First-principles data

| Formula | System | Method | Remark | Result |
|---|---|---|---|---|
| hydroxylated anatase TiO2(001), with 4.7 terminal OH per nm² | surface Ti atom (bonded to 4 O, and to O of the adsorbate; 1.5 Å below the adsorbate-free surface's top heavy atom) beside the adsorbed product of the step OH* + AcOH → OAc* + H2O, coverage 0.78 per nm² | r2SCAN ΔSCF on r2SCAN+rVV10 geometries | the real surface's full reconstruction is left out; its calibration, in a metal, may not carry over; the product may have lower forms; less sure for a transition metal in a compound | binding energy E_b of the titanium 2p3/2 level with respect to the vacuum level of the surface without adsorbates (calibrated to one measured line) 463.32 eV |
| bare TiN (100) substrate | surface Ti atom (bonded to 5 N, and to I of the adsorbate; level with the adsorbate-free surface's top heavy atom; one of 4 alike) beside intact adsorbed SiI4, surface concentration Γ = 0.86 nm⁻² | RPBE ΔSCF on r2SCAN+rVV10 geometries | its lab check passed, but had no case like this; partly dissociated, with a bond stretched by over 18%; its calibration, in a metal, may not carry over; at best metastable, as a reacted form is lower | Ti 2p3/2 binding energy (referenced to the Fermi level, calibrated to one measured line) 455.02 eV |
| clean Ti(0001) | surface Ti atom (bonded to H and 9 Ti; 0.1 Å below the adsorbate-free surface's top heavy atom) beside reacted HCOOH (split into CHO2 (on Ti) and H (on Ti)), surface concentration Γ = 0.84 nm⁻² | r2SCAN ΔSCF on r2SCAN+rVV10 geometries | its lab check passed, but had no case like this; other products may be lower | Ti 2p3/2 binding energy (referenced to the Fermi level, calibrated to one measured line) 453.52 eV; Ti 2p3/2 binding energy shift relative to the substrate peak -0.20 eV; ΔBE_initial(Ti 2p3/2) vs. substrate peak -0.11 eV; final-state term of ΔE_B(Ti 2p3/2) relative to the substrate peak -0.09 eV |
| TiN(001)–amorphous Al₂O₃–TiN(001) junction with O added at an areal density of 5.2 nm⁻² | added Ti atom (bonded to 5 O at 1.85 to 2.01 Å and 1 N at 2.27 Å; 2.2 Å into the amorphous Al2O3 from the electrode's outer plane) at Ti on Al's site (2.2 Å into the amorphous Al2O3 from the electrode's outer plane) in a stack | r2SCAN ΔSCF | atoms' shifts narrowly missed their lab check; one small model of the interface; the stack has a lower, rebuilt form; a final state screened by an electron from the metal, up to 1 eV under the poorly screened one | Ti 2p3/2 BE (vs. E_F, calibrated to one measured line) 456.81 eV; Ti 2p XPS peak shift on the binding-energy scale, measured from the mean position inside the defect-free electrode 1.78 eV |